According to DFT (r2SCAN), lead polonide (Fm-3m) has an energy of the cheapest swap of two unlike atoms of 2.04 eV. At the DFT (r2SCAN) level, SrIr2Ga3 (Cmcm) shows a density of 10.04 g/cm³, an energy above competing phases of -11 meV/atom, a cohesive energy of 4.74 eV/atom and a states at Fermi level of 0.35 per eV per atom.